DFT results

GGA-PBEsol gives the band of the antisymmetric N-H stretch of weakly hydrogen-bonded NH2 bonded to Si (2 modes per cell) at the reacting site after the step N-MoF5* + NH3 → N-MoF4(NH2)* + HF (earlier: MoF6 binds at N-H and loses F as HF; one surface proton had also moved) on β-Si$_{3}$N$_{4}$(0001) surface terminated with 6.0 NH$_{2}$ and 6.0 NH per nm² (cell area 1.5 nm²) (remark: such values missed their lab check in r2SCAN+rVV10; the product may have lower forms) a harmonic band position averaged over modes with intensities as weights of 3512 1/cm. rev-vdW-DF2 gives the band of the C-C stretch of CH bonded to two C and two Ru (mixed with the Ru-C stretch of C bonded to two C and four Ru; bend of CH bonded to two C and two Ru; the lower in wavenumber of 2 such; one mode per cell) at the reacting site after the step RuCp2 → C10H9Ru* + H* (RuCp2 dissociates at a C-H bond of a ring) on Ru(0001) (clean) (cell area 1.0 nm²) (remark: such values missed their lab check in r2SCAN+rVV10; the product may have lower forms) a harmonic vibrational frequency of 913 1/cm. HSE06 at r2SCAN's lattice predicts that P on N's site next to interstitial F in wurtzite GaN (space group P63mc) (charge +1, Cs symmetry, local vibrational mode: the highest of 4, shared by the defect's F and P) (remark: may lie within the host's longitudinal optical band) has a harmonic frequency of 800 1/cm. r2SCAN+rVV10 predicts that the band of the bend of OH bonded to Si (mixed with the Si-O stretch of OH bonded to Si; motion of the slab's own bonds; 4 modes per cell) at the reacting site before the step O-H* + RuCpEt(CO)2 → O-Ru(C5H5)(CO)2* + C2H6 on α-cristobalite SiO2(101) with 4.9 single silanols per nm² (1.6 nm² cell) (remark: such values missed their lab check in r2SCAN+rVV10) has a harmonic band position averaged over modes with intensities as weights of 984 1/cm. GGA-PBEsol predicts that the band of the symmetric C-H stretch of CH3 bonded to Si (the higher in wavenumber of 2 such; one mode per cell) at the reacting site after the step O-H* + O-SiMe2(NMe2)* → (O)2SiMe2* + HNMe2 (earlier: SiMe2(NMe2)2 binds at O-H and loses NMe2 as HNMe2) on OH-terminated amorphous InGaZnO$_{4}$ (6.9 OH nm⁻²) (cell area 1.2 nm²) (remark: such values missed their lab check in r2SCAN+rVV10; one small patch, and a learned potential made the glass; the product may have lower forms) has a harmonic vibrational frequency of 2953 1/cm. GGA-PBEsol predicts that the band of the O-H stretch of OH bonded to Al (the higher in wavenumber of 2 such; one mode per cell) at the reacting site before the step O-H* + HfCl4 → O-HfCl3* + HCl on OH-terminated amorphous Al$_{2}$O$_{3}$ (7.2 OH nm⁻²) (cell area 1.1 nm²) (remark: such values missed their lab check in r2SCAN+rVV10; one small patch, and a learned potential made the glass; other bonds also changed, which the equation doesn't show) has a harmonic vibrational frequency of 3791 1/cm. rev-vdW-DF2 gives the band of the skeletal bend at CH bonded to two C and three Mo (the 3rd highest in wavenumber of 5 such; one mode per cell) at the reacting site after the step Pt(MeCp)Me3 → Pt(MeCp)Me2* + Me* on Mo(110) (clean) (cell area 1.1 nm²) (remark: such values missed their lab check in r2SCAN+rVV10; other bonds also changed, which the equation doesn't show; the product may have lower forms) a harmonic vibrational frequency of 431 1/cm. GGA-PBEsol gives the band of the antisymmetric deformation of CH3 bonded to C (4 modes per cell) at the reacting site after the step Ru(dmbd)(CO)3 → Ru(dmbd)(CO)2* + CO* (dmbd = 2,3-dimethylbutadiene) on W(110) (clean) (cell area 1.1 nm²) (remark: such values missed their lab check in r2SCAN+rVV10; the product may have lower forms) a harmonic band position averaged over modes with intensities as weights of 1419 1/cm.